Simulation summary

Task: estimate the DFT-PBEsol result for In3S4 in Cmmm (-3% uniaxial strain along [010], other dimensions held).
Answer: calculated band gap 0.00 eV

Task: estimate the HSE12s result for tetragonal RuAgCo2Al4 in No. 139.
Answer: calculated band gap 0.00 eV

Q: What does PBEsol+SOC give for NbCo3Ge2 in P4/mmm?
A: The calculated band gap is 0.00 eV.

Q: What does QSGW give for BaPbCl4 in P4/mmm?
A: The calculated band gap is 5.89 eV.

Task: estimate the DFT-PBEsol result for monoclinic ordered In0.5Ga0.5B2As3 in No. 8 (uniaxially strained by -3% along [001]).
Answer: calculated band gap 0.00 eV

Q: What does DFT-HSE06 give for ScMnPd6 in P4/mmm?
A: The calculated band gap is 0.00 eV.

Q: What does DD-r2SCANH give for trigonal BaHfTa2O8 in No. 164?
A: The calculated band gap is 7.55 eV.

Task: estimate the N12 result for orthorhombic La2OsFeSi4 in No. 38.
Answer: calculated band gap 0.00 eV